| Formula | Symmetry | Case | expt. | Functional | Remark | Result |
|---|---|---|---|---|---|---|
| tetragonal Pt<sub>2</sub>Si | - | (001) surface | Pt2Si (I4/mmm): work function 5.6 eV (approximate mid-value of reported values) | r²SCAN+rVV10 | - | work function Φ 5.11 eV |
| CH3\|Ge2\|H at +1.5% strain with 16×10¹² holes per cm² | - | - | - | Our DFT code (LDA, rigid bands) | - | energy-gap Stark shift 4 meV; applied gate voltage -0.745 V; t<sub>CET</sub> 1.66 nm |
| AlLa<sub>2</sub>Ru<sub>2</sub> | Immm, orthorhombic | (001) surface | - | r2SCAN | - | work function Φ 2.28 eV |
| BrGaSe<sub>3</sub>Zn<sub>2</sub> | P1, triclinic | - | - | LDA | - | magnetization M 0.00 μB per atom |
| La2PtAu | Fm-3m | (110) surface | - | r²SCAN+rVV10 | - | work function Φ 2.81 eV |
| BeF<sub>6</sub>Pt | R-3, rhombohedral | - | - | r2SCAN | - | atomic volume 10.2 Å³/atom |
| C15 LaRh<sub>2</sub> | - | - | - | r2SCAN | - | magnetization M 0.00 μB per atom |
| MgO<sub>3</sub>S | R-3, rhombohedral | - | MgO3S (phase not stated): formation enthalpy -241 kcal/mol (298 K) | HSE06+D3 | - | enthalpy of formation -1.90 eV/atom |
| Hf<sub>2</sub>LiMgSb<sub>2</sub> | P-4m2, tetragonal | (001) surface, same orientation, cut at a different position | - | PBE | - | work function Φ 3.28 eV |
| Pd<sub>3</sub>S<sub>4</sub>U | Pm-3n, cubic | (211) surface, same orientation, cut at a different position | - | r²SCAN+rVV10 | - | specific surface energy 1.16 J m-2 |
| BNaO<sub>2</sub> | I-42d, tetragonal | - | - | r²SCAN+U ΔSCF, scaled to measurement | - | energy of the first 4f → 5d absorption band of Eu²⁺ 3.07 eV; Eu²⁺ 5d–4f emission energy 2.93 eV |
| HPd<sub>4</sub>Zr<sub>8</sub> | P-42m, tetragonal | ISPIN = 1 | - | r2SCAN | - | density ρ 7.89 g cm⁻³; cohesive energy (E<sub>coh</sub>) 5.45 eV/atom; electronic DOS g(E<sub>F</sub>) 0.661 per eV per atom |
| Cl\|Si4\|H with 5.5×10¹² electrons per cm² | - | - | - | VASP (PBE, rigid bands) | - | energy-gap Stark shift 15 meV |
| LaAl3Ge | I4mm | - | - | PBE | - | enthalpy of formation -0.39 eV/atom |
| In impurity in Ag at 340 °C and −0.5 GPa | - | - | - | PBEsol barriers and modes in the five-frequency model | positive pressure is hydrostatic tension | log₁₀ D<sub>solute</sub> (cm²/s) -15.84 |
| Cl<sub>5</sub>Cs<sub>3</sub>ISc | P2<sub>1</sub>/m, monoclinic | - | - | HSE06 | - | calculated minimum direct energy gap 4.73 eV |